First-principles data

formula; space group; method; volume [Å³/atom]
AgAlS2O8; C2/m, no. 12; DFT (PBEsol); 12
Ag2SiSTe2; Cmc21; r2SCAN meta-GGA; 27